Calculated properties

Within ωB97X-D3(BJ), gaseous La(SH)⁺ (doublet, cation of: (sulfanyl)lanthanum) is found to have a La–S distance of 2.578 Å.